DFT results

Arsenic replacing selenium (site 2 of 4) in WSSe (P3m1) (8.33% As doping) was studied in PBE+D3(BJ), where its lattice parameter a equals 3.220 Å, its c-axis lattice parameter equals 24.68 Å, its mean dopant–neighbour distance over the 3 closest atoms equals 2.546 Å and its ΔV_atom/V_atom equals -0.699 %.
Within GGA-PBE, the Li3PS2Se2 (1 0 0) surface (P-42_1m) (9.2 Å thick film) is found to have an E_vac − E_CBM of 3.89 eV.
A two-dimensional (2D) nanosheet of H3OF (Pnma) (1 layer thick) was studied in PBE+D3(BJ), where its cleavage energy equals 0.14 J/m².
Within GGA-PBEsol, the ordered Hg0.5Zn0.5Se (11-20) surface (P3m1) (6.2 Å thick film) is found to have a mean nearest-neighbor separation of 2.454 Å, a slab thickness between the outermost nuclei of 4.670 Å and a shortest interatomic distance d_min of 2.381 Å.
Within LDA, cubic AlP is found to have a maximum zone-centre phonon frequency ω_max of the modelled cell of 444.4 cm⁻¹.
the Sn8CuAu (1 0 0) surface (C222) (12.9 Å thick film) was studied in GGA-PBEsol, where its N(E) within ~0.2 eV of EF equals 0.476 states/eV per atom.
Within LDA, WZ AlAs is found to have a lattice parameter a of 3.982 Å and a c-axis lattice parameter of 6.547 Å.
SnZrS2Se2 (Pm) was studied in LDA (remark: doubtful: it includes the strain energy of another functional's geometry), where its ΔEf equals -0.91 eV atom⁻¹.
the Mg6SiSnGe (1 0 0) surface (Imm2) (9.2 Å thick film) was studied in GGA-PBE, where its calculated minimum vertical band gap equals 0.405 eV.
Within PBE+U, the (100) surface of TiVO4 (Pmn21) (7.4 Å film) (remark: doubtful: it includes the strain energy of another functional's geometry) is found to have a surface energy of 0.50 J/m².
Within r²SCAN, the L11 CuPt (10-10) surface (R-3m) (4.7 Å thick film) is found to have an electron work function of 5.30 eV.
The neutral aluminum self-interstitial in InBAlAs3 (Imm2) (relative to the pure elements, supercell of 30 atoms) was studied in MACE-MPA-0 (machine-learned potential), where its ΔEf equals 1.12 eV.
the TaP (11-20) surface (P-6m2) (8.2 Å thick film) was studied in LDA (remark: doubtful), where its N(E) within ~0.2 eV of EF equals 0.492 states/eV per atom.
Y4O4TeSe (Cmmm) was studied in HSE06, where its calculated band-gap energy equals 2.35 eV.
Within GGA-PBEsol, Ba substituting for Sr in Sr2TiNbO6 (I4/m) (1 in 6) (remark: doubtful: two programs disagree under PBEsol) is found to have an energy of substitution of 0.03 eV.
Within PET-OMat-S (machine-learned potential), Na3SbSe3S (R3m) is found to have a ΔEf of -0.74 eV atom⁻¹.